Computed values

C₂H₄(ads) → CH₂CH(ads) + H(ads) on the Mo(321) surface
functional: rev-vdW-DF2
C-H bond length in the transition state (breaking bond): 1.57 Å
imaginary frequency of the transition state (magnitude, rigid slab): 1077 1/cm
transition-state net Bader charge of the adsorbate: -1.15 e
ZPVE correction to the forward barrier height: -0.16 eV

bond scission in cyclo[C(C(C)(CH₂))CCHC(CH₂)CHCH]* that forms cyclo[C(C(C)(CH₂))CCC(CH₂)CHCH]* and an adatom of H on Ru(101̄5)
functional: rev-vdW-DF2
C-H bond length in the transition state (breaking bond): 1.61 Å
imaginary frequency of the transition state (magnitude, rigid slab): 848 1/cm
transition-state net Bader charge of the adsorbate: -1.63 e
ZPVE correction to the forward barrier height: -0.14 eV

the reaction Ir(CH2CHCHCH2)(Cp)* → Ir(cyclo[CCHCHCHCH])(CH2CHCHCH2)* + H* on Ir(111)
functional: rev-vdW-DF2
C-H bond length in the transition state (breaking bond): 1.38 Å
imaginary frequency of the transition state (magnitude, rigid slab): 483 1/cm
transition-state net Bader charge of the adsorbate: 0.18 e
ZPVE correction to the forward barrier height: -0.14 eV

surface reaction CH₃CH(CH₃)NCHCHNC(CH₃)CH₃_ads → CH₃CH(CH₃)NCHCHNC(CH₂)CH₃_ads + H_ads on NiSi(111), Ni/Si termination
functional: rev-vdW-DF2
C-H bond length in the transition state (breaking bond): 1.47 Å
imaginary frequency of the transition state (magnitude, rigid slab): 1042 1/cm
transition-state net Bader charge of the adsorbate: -1.55 e
ZPVE correction to the forward barrier height: -0.14 eV

CHC(CF₃)O* + O* → CC(CF₃)O* + OH* on Rh(111)
functional: rev-vdW-DF2
C-H bond length in the transition state (breaking bond): 1.43 Å
hydrogen-oxygen distance in the activated complex (bond being formed): 1.29 Å
imaginary frequency of the transition state (magnitude, rigid slab): 1706 1/cm
transition-state net Bader charge of the adsorbate: -1.29 e
ZPVE correction to the forward barrier height: -0.15 eV

surface reaction CH₂NC(CH₃)NC_ads → CHNC(CH₃)NC_ads + H_ads on CoSi(100), Co/Si termination
functional: rev-vdW-DF2
C-H bond length in the transition state (breaking bond): 1.62 Å
imaginary frequency of the transition state (magnitude, rigid slab): 764 1/cm
transition-state net Bader charge of the adsorbate: -1.36 e
ZPVE correction to the forward barrier height: -0.13 eV